DFT results

rhombohedral ScInB2O6 in R-3 by r2SCAN → mh* (harmonic average over directions) 1.560 mₑ
cubic silver in Pm-3n by PBEsol → N(E) within ~0.2 eV of EF 0.282 states/eV per atom